According to r2SCAN, HfVO₄ (space group P4̄2₁m) (2/2 SL) has a net spin moment of 0.17 μB/atom. At the r2SCAN+rVV10 level, Ir2Cu3Ni3 (space group P2/c) (2 + 2 superlattice) shows a net spin moment of 0.37 μB/atom. At the PBEsol level, Mo2Co3Pt3 (space group P-4m2) shows a net spin moment of 0.32 μB/atom. According to PBEsol, CeCu₂SiGe (space group I4mm) has a net spin moment of 0.08 μB/atom. According to PBE, MnPtSe₂ (space group Pmma) has a net spin moment of 0.81 μB/atom. According to LAK, Cu₂AlInO₄ (space group P3m1) (1/1 SL) has a net spin moment of 0.15 μB/atom. According to r2SCAN, half-Heusler DyPtBi has a net spin moment of 1.63 μB/atom. At the PBE level, MnPtTe₂ (space group Pmma) shows a net spin moment of 0.81 μB/atom. Measurements on Co2FeSi (Fm-3m) find a saturation moment per atom of 1.477 μB (L2_1, 10.2 K). According to PBE, Co2FeSi (space group Fm-3m) has a net spin moment of 1.35 μB/atom. At the LDA level, Fe₂MnCoPd₂Ni₂ (space group Pmmm) (1/1 SL) shows a net spin moment of 1.45 μB/atom. At the optB88-vdW level, Co₂NiPtGe₂Si₂ (space group Pmm2) (1/1 SL) shows a net spin moment of 0.05 μB/atom. According to PBE, CrFeCN (space group P-6m2) (3 + 3 superlattice) has a net spin moment of 0.69 μB/atom.